Simulation summary

Formula	Symmetry	Case	Method	Remark	Result
tetragonal Pd₅CuSe₈	I4̄m2	neutral vacant Se site (Va_Se) (next to 4 Pd), 28-atom supercell	BEEF-vdW	-	density of states within about 0.4 eV of the Fermi level 0.524 states/eV per atom
Pt2AuZn6	C2/m	Ga substituting for Zn (next to 3 Au, 4 Pt and 5 Zn), 1 in 24	PBEsol	-	density of states within about 0.4 eV of the Fermi level 0.260 states/eV per atom
V3Pd5	Cmmm	Nb substituting for V (next to 8 Pd and 4 V), 1 in 12	optPBE-vdW	-	density of states within about 0.4 eV of the Fermi level 1.133 states/eV per atom
tetragonal Cu₂SiTe₄	P4̄2m	In on the Cu site (In_Cu), site fraction 1/8	PBEsol	-	density of states within about 0.4 eV of the Fermi level 0.575 states/eV per atom
cubic Pd₂AgZn	Fm3̄m	neutral Ag-on-Pd antisite defect (Ag_Pd), 32-atom supercell	PBEsol	-	density of states within about 0.4 eV of the Fermi level 0.254 states/eV per atom
ZrRh2Cu	Fm-3m	neutral Zr vacancy, 32-atom cell	HSE06	-	density of states within about 0.4 eV of the Fermi level 0.488 states/eV per atom
hexagonal CaPtAs	P6̄m2	neutral Pt-on-As antisite defect (Pt_As) (site 2 of 2), 36-atom supercell	r2SCAN+SOC	doubtful	density of states within about 0.4 eV of the Fermi level 0.474 states/eV per atom
hexagonal Ti₂Sn	P6₃/mmc	Nb on the Ti site (Nb_Ti) (14-fold site), site fraction 1/24	HSE06	-	density of states within about 0.4 eV of the Fermi level 0.514 states/eV per atom
tetragonal TiMoN	P4/nmm	Sb on the Mo site (Sb_Mo), site fraction 1/8	BEEF-vdW	-	density of states within about 0.4 eV of the Fermi level 0.613 states/eV per atom
tetragonal Ti₅Te₄	I4/m	Cu on the Ti site (Cu_Ti) (12-fold site), site fraction 1/15	HSE06	-	density of states within about 0.4 eV of the Fermi level 0.512 states/eV per atom
tetragonal MoMnCo₂	P4/mmm	Mg on the Mn site (Mg_Mn), site fraction 1/8	vdW-DF2	-	density of states within about 0.4 eV of the Fermi level 0.923 states/eV per atom; spin polarisation near the Fermi level -4.77 %; net spin moment of the cell 5.394 μB; largest spin moment on one atom 1.081 μB
monoclinic AuAg₆In₂	C2/m	-	SOGGA	-	density of states within about 0.4 eV of the Fermi level 0.274 states/eV per atom
monoclinic Sr₃Pd₇Ag₂	C2/m	Au on the Ag site (Au_Ag), site fraction 1/6	r2SCAN+rVV10	-	density of states within about 0.4 eV of the Fermi level 0.385 states/eV per atom
tetragonal Zr₄GaSb	P4/mcc	Zn on the Ga site (Zn_Ga), site fraction 1/4	r2SCAN+SOC	-	density of states within about 0.4 eV of the Fermi level 0.688 states/eV per atom
tetragonal Ca₂Pt₄Zn₃Ga	P4̄m2	neutral vacant Pt site (Va_Pt) (site 2 of 3), 30-atom supercell	MS0	-	density of states within about 0.4 eV of the Fermi level 0.338 states/eV per atom
monoclinic Ag₂SbTe₂Se	Cm	neutral Se-on-Ag antisite defect (Se_Ag), 36-atom supercell	HSE06	doubtful: the average over energy may be far from the value at the Fermi level itself, and can even change the other way	density of states within about 0.4 eV of the Fermi level 0.466 states/eV per atom
hexagonal Mg₄IrNiIn₂	P6̄m2	Al on the Mg site (Al_Mg) (next to 3 In, 3 Ir, 4 Mg and 1 Ni), 25% Al doping	r2SCAN+rVV10	-	density of states within about 0.4 eV of the Fermi level 0.370 states/eV per atom
tetragonal ditungsten boride (W₂B)	I4/mcm	Pb on the W site (Pb_W), 25% Pb doping	OFR2	-	density of states within about 0.4 eV of the Fermi level 0.467 states/eV per atom
Zr5Al2Sn	Fmmm	Sc substituting for Zr (14-fold site), 1 in 20	r2SCAN	-	density of states within about 0.4 eV of the Fermi level 1.094 states/eV per atom
tetragonal TaWCr₂	P4/mmm	-	HSE03	-	density of states within about 0.4 eV of the Fermi level 0.553 states/eV per atom
tetragonal La₂Pt₂Pd₄B	I4/mmm	Ni on the Pt site (Ni_Pt), site fraction 1/8	PBEsol	-	density of states within about 0.4 eV of the Fermi level 0.355 states/eV per atom
cubic MgRh₂Si	Fm3̄m	neutral vacant Rh site (Va_Rh), 32-atom supercell	HSE06	-	density of states within about 0.4 eV of the Fermi level 0.223 states/eV per atom
rhombohedral LaNiO₃	-	-	WC	-	density of states within about 0.4 eV of the Fermi level 0.409 states/eV per atom; spin polarisation near the Fermi level -20.65 %; largest spin moment on one atom 0.345 μB
MnAl12	Im-3	Re substituting for Mn, 1 in 4	HISS	-	density of states within about 0.4 eV of the Fermi level 0.202 states/eV per atom